Mo2Co in I4/mcm
functional: HSE
calculated band gap: 0.00 eV

C6H16CoN10O8 in P-1, +3.6% biaxial strain in (001), no Poisson relaxation
functional: r2SCAN0
calculated band gap: 6.43 eV

Li9NO3 in Pm-3m
functional: WC
calculated band gap: 3.08 eV

CsRbPdSe2 in C2/m, C2/m order with 36% unlike pairs
functional: HSE
calculated band gap: 1.88 eV

Fe3Ta2Nb in P4/mmm
functional: PBEsol+SOC
calculated band gap: 0.00 eV

NbRbCsCl4Br2 in I-4m2, uniaxial [001] strain of +1.5%
functional: PBEsol+DMFT
calculated band gap: 0.00 eV

In5P3Sb2 in Imm2
functional: HSE
calculated band gap: 0.24 eV

InLiC in P63/mmc
functional: GW (G0W0@PBE)
calculated band gap: 0.63 eV

Mn2As2O7 in C2/m, no spin
functional: HSE
calculated band gap: 0.32 eV

NiSe2 in C2/m, +3.6% equibiaxial strain in (001)
functional: PBEsol+DMFT
calculated band gap: 0.00 eV

C16H28N2S2Zn in C2
functional: DFT-LDA
calculated band gap: 1.96 eV

NaHS in Pmc21
functional: evGW0@r2SCAN
calculated band gap: 6.08 eV